Simulation summary

C15H16N2 [P-1] by r²SCAN+rVV10 → average electron effective mass 2.20 mₑ
Ba2ZnHfTe5 [Cmc2_1] by r²SCAN+rVV10 → mean atomic volume 33.8 Å3/atom
C12H9FN2O [Cc] by r²SCAN+rVV10 → density of states effective mass for electrons 13 mₑ, conduction-band effective DOS at room temperature 1.2e+21 cm⁻³, E_CB2 − E_CB1 0.00 eV, hole effective mass 16 mₑ, m*_DOS,h 13 mₑ, hole effective density of states (Nv) at room temperature 1.1e+21 cm⁻³
Mn2RhIr6 [C2/m], 193Ir Mössbauer spectrum by DFT-r2SCAN → ⟨δ⟩ relative to Ir metal 0.42 mm/s